1. LuAuTe2 (R-3m): PBEsol density of states within about 0.2 eV of the Fermi level 0.121 states/eV per atom
2. RuCo5Cu2 (P-6m2): PET-OMat-S (machine-learned potential) energy of formation 0.13 eV/atom
3. monoclinic C₈H₄N₂ (P2₁/c): r²SCAN+D3(BJ) mean electron mass 2.33 m_e
4. InGaS2 (P3m1), on the lattice of InGaSe2: r²SCAN+D3(BJ) elastic constant C13 0.07 GPa, elastic constant C33 2.94 GPa, elastic constant C44 5.75 GPa, Poisson's ratio (Hill average) 0.118
5. rhombohedral Sc₂Ir₃Pb₂ (R3m): MACE-MPA-0 (machine-learned potential) bulk modulus 126 GPa
6. tetragonal CH₄N₂Se (P4/nmm), under 0.5 GPa: HSE06+D3 change in volume -2.516 %
7. orthorhombic TbRu₂CP (Cmcm): PBEsol density of states within about 0.2 eV of the Fermi level 1.716 states/eV per atom, spin polarisation near the Fermi level -79.95 %, largest spin moment on one atom 5.769 μB
8. tetragonal Mg₂BeZn₂Te₅ (I4̄m2), uniaxial [110] strain of -1.6%: HSE06 calculated band gap 2.72 eV
9. Zn3InBiSe6 (R3): r²SCAN volume 27.0 Å³/atom
10. monoclinic ordered GaTe₀.₂₅S₀.₇₅ (C2/m), ordering with P1 symmetry, 50% of pairs unlike: rev-vdW-DF2 density 4.293 g/cm³, mean distance to the nearest neighbour 2.400 Å, lattice constant a 12.92 Å, lattice constant b 7.459 Å, lattice constant c 8.350 Å, β of the conventional cell 104.9 °
11. monoclinic Y₂O₃, under 10 GPa: r²SCAN mean electron mass 1.21 m_e
12. cubic TaRuFeAl (F4̄3m): PBEsol volume 13.5 Å³/atom